Simulation summary

Formula; System; Theory; Remark; Result
the reaction SiCl2CH3* → CH3* + SiCl2* on Si-terminated Mo5Si3(110); -; rev-vdW-DF2; -; "dTS(C-Si), breaking bond 2.17 Å; abs(ν_imag) at the TS, rigid slab 257 cm^-1; net charge on the adsorbate at the saddle point (Bader partitioning) -0.42 e; zero-point energy contribution to the forward activation barrier -0.05 eV"
OH-terminated α-cristobalite SiO2(101) with 4.9 OH nm⁻² as single silanols; "reaction O-TaCl3(OH)* + H2O → O-TaCl2(OH)2* + HCl (co-reactant's ligand exchange; following O-H* + TaCl5 → O-TaCl4* + HCl and then O-TaCl4* + H2O → O-TaCl3(OH)* + HCl; the grafted Ta is bonded to one O and one OH of the surface), cell area 1.63 nm²"; HSE06-D3(BJ)//r2SCAN+rVV10 with a ωB97M-V cluster correction; not checked against measurements; "reaction energy from separated reactants to separated products 0.09 eV; relative energy of the adsorbed product state before desorption (separated reactants = 0) -0.32 eV; desorption energy of the gas-phase product 0.41 eV"
c-Si; Mn–Au complex (Mn_{i}–Au_{Si}), net magnetization 4 μB (q = 0), 5 μB (q = -1); HISS; such barriers missed their lab check, and real ones can be far lower; "classical electron capture barrier at charge 0 from the configuration coordinate diagram 0.40 eV; nonradiative electron capture barrier in the Marcus approximation, charge state 0 before capture 0.28 eV; activation barrier for capture of a hole at charge -1, Marcus model 1.88 eV"
fluorinated monoclinic HfO2(001), with 7.6 bridging F per nm²; recoil ejection of O from the surface, kick 50° from the outward normal at a random open azimuth to the O atom, which has 2 O-Hf bonds to the surface and lies 0.21 Å below the highest atom, 1.06 nm² cell at 0 K, one trajectory after a recoil of 16.74 eV; r2SCAN molecular dynamics; -; "increase in potential energy at t = 5.84 fs 2.17 eV; increase in potential energy at t = 12.24 fs 4.87 eV; increase in potential energy at t = 20.28 fs 7.14 eV; increase in potential energy at t = 32.16 fs 9.20 eV; increase in potential energy at t = 47.57 fs 10.25 eV; increase in potential energy at t = 63.66 fs 10.37 eV"